Simulation summary

Q: What does rev-vdW-DF2 give for CCHO* + O* -> CCO* + OH* on Mo (111)?
A: The stretched C-H bond length in the TS geometry (bond breaking) is 1.40 Å, the length of the forming H-O bond in the transition state is 1.29 Å, the absolute value of the transition-state imaginary frequency, frozen slab is 1465 cm^-1, the net Bader charge of the adsorbate at the transition state is -2.66 e and the ZPVE correction to the forward barrier height is -0.13 eV.

Task: estimate the PBEsol result for Si-doped antipolar orthorhombic Pbca HfO2 with 6.25% of the cation sites occupied by Si (lattice-matched to the polar phase's (111) plane under +3% biaxial strain, own minimum-energy orientation, cation disorder from a single Hf30Si2O64 SQS) (remark: not checked against measurements).
Answer: minimum pseudocubic lattice parameter 5.060 Å, length of the middle pseudocubic axis 5.091 Å and long-axis lattice parameter of the pseudocubic cell 5.254 Å

Task: estimate the r²SCAN-D4/SMD//B3LYP-D4 result for HF-mediated Si–O bond scission in the SiO2 model cluster Si(OH)3-OSiH3 in water (explicit solvation by 6 further H2O, 1 mol dm⁻³ etchant, by an associative mechanism) (remark: this method missed its lab check).
Answer: Gibbs free energy barrier at 25 °C (largest rise from the reactants or any preceding minimum) 47.7 kJ mol⁻¹ and log10 of the Eyring rate constant per bond (s⁻¹) at 25 °C and 1 M etchant 4.4

Q: What does DLPNO-CCSD(T)/CBS//B3LYP-D4 plus ωB97M-V/SMD solvation give for hydrolytic Si–N scission by liquid H2O in a SiF3-N(SiH3)2 cluster representing silicon nitride (in neat water with 3 additional explicit waters, associative route) (remark: this method missed its lab check; the change with temperature is unreliable; ωB97M-V's Si-N barriers are far below those from measured etch rates)?
A: The log10 of the reaction rate per bond in 1/s from the Eyring equation for pure water at 80 °C is 4.5 and the log10 of the reaction rate per bond in 1/s from the Eyring equation for pure water at 160 °C is 4.3.

Q: What does r²SCAN give for an extra In atom in borosilicate glass with four B to 15 Si (charge +1, mean over cells) (remark: the glass is a bond-switching model)?
A: The QTAIM charge of In at the transition state of migration is 0.91 e, the total magnetization at the diffusion saddle point is 0 Bohr magnetons, the d_min(In–X), X = any atom, migration saddle point is 2.55 Å and the distortion energy of the amorphous matrix at the saddle point for migration is 0.49 eV.

Q: What does r²SCAN give for an O atom (neighbours Ga at 1.93 Å (which has 6 O), In at 2.14 Å (6 O), In at 2.17 Å (5 O), In at 2.27 Å (6 O); 2.45 Å from the defect) at interstitial H (charge -1; as H on metal; nearest metals Zn at 1.9 Å, In at 1.9 Å, In at 2.1 Å, In at 3.2 Å and In at 3.3 Å) in amorphous In-Ga-Zn-O (In:Ga:Zn = 2:2:1) (remark: such values missed their lab check; a learned potential made the glass; usually not the lowest form at this charge)?
A: The C_Q(¹⁷O) is 1.39 MHz and the electric-field-gradient (EFG) asymmetry η is 0.46.

Task: estimate the ωB97X-D3(BJ) result for gaseous Rh(CO)(PF3)⁻ (singlet, anion of: carbonyl(trifluorophosphine)rhodium).
Answer: vibrational zero-point energy 0.470 eV, lowest normal-mode frequency (harmonic) 18 cm^-1 and highest normal-mode frequency (harmonic) 1969 cm^-1

Q: What does r²SCAN give for Te-doped Cu Σ5 (210)[001] symmetric tilt grain boundary (fcc) (areal solute density 1/0.86 nm⁻²) (remark: not checked against measurements)?
A: The free surface segregation energy E_seg (bulk Cu substitutional reference, as-cleaved solute site, exothermic negative) is -3.46 eV.

Q: What does HISS give for O vacancy with added H near the amorphous SiO2/amorphous InGaZnO4 interface (model 2) (at a depth of 0.5 Å in amorphous InGaZnO4 from interface 1) (remark: one site in one model; includes a wider rearrangement of the stack; not checked against measurements)?
A: The H binding energy at fixed charge state q = +1 (free-atom reference, positive = bound) is 3.38 eV and the hydrogen binding energy (positive when bound, relative to the free atom) for E_F at the bottom of the conduction band of amorphous InGaZnO4 is 2.93 eV.

Task: estimate the r²SCAN result for amorphous WSi2 (remark: not checked against measurements; a learned potential made the glass).
Answer: density 9.02 g/cm³ and rough bulk modulus 180 GPa

Q: What does LAK on r²SCAN geometries give for an O atom (bonded to 3 In and 1 Zn at 2.02 to 2.61 Å) in amorphous In-Ga-Zn-O (In:Ga:Zn = 3:1:1) (undefected host, quenched structure no. 4) (remark: such values missed their lab check; a learned potential made the glass)?
A: The C_Q(¹⁷O) is 2.95 MHz.

Q: What does r²SCAN+rVV10 give for the reaction N-H* + Ru(C6H6)(chd) → N-Ru(C6H6)(chd·H)* (Ru(C6H6)(chd) = (benzene)(1,3-cyclohexadiene)ruthenium) at a full inhibitor layer of acetic acid (bound by AcOH + NH2* → C2H3O2* + NH3; 4.3 per nm²) on a-Si3N4 slab terminated by NH2 (4.3 nm⁻²) and NH (4.3 nm⁻²) (slab cell with a surface area of 1.16 nm²) (remark: a spectator ligand has slipped on or left its metal; one patch of a glass that a learned potential made; the slab has a lower form)?
A: The Bader atomic charge of the N atom taking part in the reaction, at the transition state is -1.96 e, the Bader atomic charge of the H atom taking part in the reaction, at the transition state is 0.12 e, the Bader atomic charge of the Ru atom taking part in the reaction, at the transition state is 0.67 e and the Bader atomic charge of the C atom taking part in the reaction, at the transition state is -0.11 e.